the reaction SiBr4* → SiBr3* + Br* on Mo(111) by r2SCAN+rVV10//rev-vdW-DF2 (remark: the same calculation in rev-vdW-DF2 missed its lab check; it probably has a faster way to split; no saddle, as the path falls straight to the products; a reactant or product has no intact minimum; further bonds break past the saddle) => energy of the proposed path's top relative to the gas-phase reactant -4.41 eV
Al(CH3)2F(ads) → Al(CH3)F(ads) + CH3(ads) on Ru(0001) by optB88-vdW//rev-vdW-DF2 (remark: the same calculation in rev-vdW-DF2 missed its lab check; no saddle, as the path falls straight to the products; a reactant or product has no intact minimum) => energy of the proposed path's top relative to the gas-phase reactant -1.90 eV